Computed values

Compound	Space group	System	Method	Remark	Result
TaPt$_{2}$S$_{3}$Se$_{3}$	P3m1, No. 156	neutral O$_{i}$ center, 36-atom cell	r2SCAN+D3(BJ)	-	electronic density of states near the Fermi level (within about 0.4 eV) 0.146 states/eV per atom
TiAl$_{3}$N$_{4}$	I4/mmm, No. 139	-	r²SCAN	-	electronic density of states near the Fermi level (within about 0.4 eV) 0.271 states/eV per atom
Ca$_{2}$Zn$_{4}$InGa$_{3}$	P-4m2, No. 115	Mg$_{In}$ center, 1 in 4	GGA-PBEsol	-	electronic density of states near the Fermi level (within about 0.4 eV) 0.353 states/eV per atom
SrMg$_{2}$SnSi	I4mm, No. 107	Ga$_{Sn}$ center, 1 in 5	r²SCAN	-	electronic density of states near the Fermi level (within about 0.4 eV) 0.294 states/eV per atom
SrMg$_{2}$Pd	Cmcm, No. 63	neutral V$_{Mg}$ center, 32-atom cell	HSE	-	electronic density of states near the Fermi level (within about 0.4 eV) 0.463 states/eV per atom
SrMg6In6	C2/m	neutral In-on-Mg antisite (site 2 of 2), 26-atom cell	GGA-PBEsol	-	electronic density of states near the Fermi level (within about 0.4 eV) 0.383 states/eV per atom
La$_{2}$Zn$_{2}$In$_{3}$	P2$_{1}$/m, No. 11	Ga$_{Zn}$ center, 1 in 8	r²SCAN	doubtful: the average over energy may be far from the value at the Fermi level itself, and can even change the other way	electronic density of states near the Fermi level (within about 0.4 eV) 0.381 states/eV per atom
Sc$_{2}$S	P4/nmm, No. 129	-	r²SCAN	-	electronic density of states near the Fermi level (within about 0.4 eV) 0.708 states/eV per atom
BaIr	R-3m, No. 166	neutral V$_{Ba}$ center, 28-atom cell	r²SCAN	doubtful	electronic density of states near the Fermi level (within about 0.4 eV) 0.754 states/eV per atom; total magnetization of the cell 11.98 μB
NbV2Ga2	C2/m	neutral Nb vacancy, 30-atom cell	r²SCAN	-	electronic density of states near the Fermi level (within about 0.4 eV) 0.683 states/eV per atom
HfTi$_{3}$Al$_{2}$	P-3m1, No. 164	-	HSE	-	electronic density of states near the Fermi level (within about 0.4 eV) 0.707 states/eV per atom
orthorhombic copper germanium selenide	-	Co$_{Cu}$ center, 25% Co	r²SCAN	-	electronic density of states near the Fermi level (within about 0.4 eV) 0.194 states/eV per atom; spin polarisation near the Fermi level -24.72 %; total magnetization of the cell 2.251 μB; largest atomic spin magnetic moment 2.060 μB
Sc$_{6}$Ge$_{2}$PS$_{3}$	C2/m, No. 12	neutral S$_{Ge}$ center, 36-atom cell	GGA-PBEsol	-	electronic density of states near the Fermi level (within about 0.4 eV) 0.312 states/eV per atom
Ca$_{3}$RhZn$_{3}$	P-1, No. 2	La$_{Ca}$ center (8-fold site), 1 in 12	r²SCAN	-	electronic density of states near the Fermi level (within about 0.4 eV) 0.570 states/eV per atom
L21 HfNi$_{2}$Sn	-	W$_{Hf}$ center, 1 in 8	r²SCAN	-	electronic density of states near the Fermi level (within about 0.4 eV) 0.445 states/eV per atom
AlB2-type BaGa2	P6/mmm	-	LDA	-	electronic density of states near the Fermi level (within about 0.4 eV) 0.645 states/eV per atom